Simulation summary

[linear response in r2SCAN] La3Ni4Ge4 (Immm): r2SCAN electron-phonon coupling strength = 0.65
[DFT (r2SCAN)] ZnAlPSe (Pmm2): mean atomic volume = 21.5 Å3/atom